Simulation summary

Q: What does DFT (LDA) give for BaMgAg (P4/nmm, #129) (remark: doubtful: it includes the strain energy of another functional's geometry)?
A: The formation enthalpy is -0.18 eV/atom.

Task: estimate the DFT (r2SCAN) result for Pt₃S₂Se₄ (P3̄m1, #164) (remark: doubtful: it includes the strain energy of another functional's geometry).
Answer: formation enthalpy -0.44 eV/atom

Q: What does DFT-PBEsol give for LaIrP (I4₁md, #109)?
A: The formation enthalpy is -1.20 eV/atom.

Q: What does PET-OMat-S (machine-learned potential) give for Cu4ZnGe2 (P4/mmm)?
A: The formation enthalpy is 0.07 eV/atom.

Task: estimate the hybrid DFT (HSE06) result for MnTiNbAu (P4mm, #99).
Answer: formation enthalpy -0.20 eV/atom

Q: What does DFT-PBEsol give for ScIn₂N₃ (P3m1, #156)?
A: The formation enthalpy is -0.59 eV/atom.

Task: estimate the SCAN result for Sr₃PbO₄ (I4mm, #107) (remark: doubtful: it includes the strain energy of another functional's geometry).
Answer: formation enthalpy -2.38 eV/atom

Task: estimate the DFT-PBEsol result for Ca₃Mg₃Ag₅Au (Cm, #8).
Answer: formation enthalpy -0.32 eV/atom

Task: estimate the hybrid DFT (HSE06) result for NbMoAg₂Al₄ (P4̄m2, #115).
Answer: formation enthalpy -0.07 eV/atom

Q: What does BEEF-vdW give for PdRh₃Co₆ (Amm2, #38) (remark: doubtful: it includes the strain energy of another functional's geometry)?
A: The formation enthalpy is 0.10 eV/atom.

Q: What does DFT (r2SCAN) give for W₆IrNi (Pm3̄, #200)?
A: The formation enthalpy is 0.09 eV/atom.

Q: What does rev-vdW-DF2 give for VGe₂W₃ (P4/mmm, #123)?
A: The formation enthalpy is 0.29 eV/atom.

Q: What does DFT-PBEsol give for Mg₃SOSe (Cc, #9)?
A: The formation enthalpy is -1.66 eV/atom.

Q: What does DFT (LDA) give for LaRhAl5 (P4/mmm)?
A: The formation enthalpy is -0.58 eV/atom.

Q: What does WC give for ordered In₀.₂₅Ga₀.₂₅Al₀.₅Sb₀.₅As₀.₅ (Cm, #8) (remark: doubtful: it includes the strain energy of another functional's geometry)?
A: The formation enthalpy is -0.06 eV/atom.

Q: What does hybrid DFT (HSE06) give for PtIrSi (P4/nmm, #129)?
A: The formation enthalpy is -0.64 eV/atom.

Task: estimate the SevenNet-0 (machine-learned potential) result for Sc₃Ti₃Ru₂Al₄ (I4/mmm, #139).
Answer: formation enthalpy -0.55 eV/atom

Task: estimate the DFT-PBEsol result for Ag₂S₃Mo₃O₁₆ (C2, #5).
Answer: formation enthalpy -1.36 eV/atom

Q: What does RPA@PBEsol give for L12 AuPd3 (Pm-3m) (remark: doubtful: it includes the strain energy of another functional's geometry)?
A: The formation enthalpy is -0.05 eV/atom.

Q: What does DFT (LDA) give for ordered In₀.₅Ga₀.₅S₀.₅Te₀.₅ (Pm, #6) (remark: doubtful: it includes the strain energy of another functional's geometry)?
A: The formation enthalpy is -0.39 eV/atom.

Task: estimate the rSCAN result for HfGeAs (P4/nmm, #129).
Answer: formation enthalpy -0.73 eV/atom

Q: What does DFT-PBEsol give for Ca₂La₄Ge₂ON (I4/mmm, #139)?
A: The formation enthalpy is -1.24 eV/atom.

Q: What does DFT (r2SCAN) give for ZnCd₂C₃N₆ (C2/m, #12)?
A: The formation enthalpy is -0.07 eV/atom.

When AuCu (AuCu I, P4/mmm) is measured, the formation enthalpy is -17.9 kJ/mol (298 K).
Q: What does optB88-vdW give for AuCu (Pm3̄m, #221)?
A: The formation enthalpy is -0.05 eV/atom.